DFT results

tetragonal Au1 La1 Sb2 in P4/nmm, No. 129 / DFT-PBEsol / bulk elastic modulus: 75 GPa
ZnAl2Se4 in I-4, (102) surface / DFT-r2SCAN / surface formation energy: 0.61 J/m^2
rock-salt CaS in Fm-3m / r²SCAN+U ΔSCF, scaled to measurement / estimated energy of the first Ce³⁺ 4f–5d absorption band: 2.60 eV
rhombohedral Cu1 F6 Li3 in R-3, No. 148 / r²SCAN+U+rVV10 / formation enthalpy: -2.57 eV/atom
C15 HfFe2(211) / DFT-r2SCAN / surface formation energy: 2.67 J/m^2
Zr6ZnGa in Pm-3 / DFT-r2SCAN (remark: +2.78 eV on another face) / E_ads(H) − E_ads(O) (r2SCAN): 2.55 eV
MgAg3In3 in R-3 / DFT-r2SCAN / magnetic moment per atom: 0.00 μB/atom
hexagonal Sb2Te(01-13) / r²SCAN+D4 / workfunction: 4.32 eV
NbMn2Pd9 in P4/mmm / DFT-r2SCAN / bulk elastic modulus: 174 GPa
Y16Zr15SiO56 in R-3m / DFT-r2SCAN / formation enthalpy: -3.76 eV/atom
cubic As4 Si1 Te8 in F-43m, No. 216 / r²SCAN+rVV10 / calculated smallest direct gap: 1.08 eV
wurtzite MgS in P63mc, (10-10) surface / r²SCAN+rVV10 (remark: about 0.3 eV less on a face of like energy) / E_vac − E_CBM (semilocal DFT): 2.60 eV / semilocal ionization energy: 6.86 eV